Calculated properties

We ran MACE-MPA-0 (machine-learned potential) on trigonal MoRu₂Co₃ in P3m1, trigonal (remark: without LO-TO splitting) and found that its highest Γ-point phonon frequency is 232 cm-1.

When ZnHgS2 in P-4m2 (+1.5% uniaxial strain along [100], other dimensions held) is calculated with SevenNet-0 (machine-learned potential) (remark: without LO-TO splitting), the highest Γ-point phonon frequency is 269 cm-1.

We ran PET-MAD-S 1.6 (machine-learned potential) on orthorhombic ordered Sn₀.₅Ge₀.₅C₇ in Imm2, orthorhombic (remark: without LO-TO splitting) and found that its highest Γ-point phonon frequency is 1195 cm-1.

We ran GGA-PBEsol on cubic Li₃Au in Fm-3m, cubic (remark: without LO-TO splitting) and found that its highest Γ-point phonon frequency is 376 cm-1.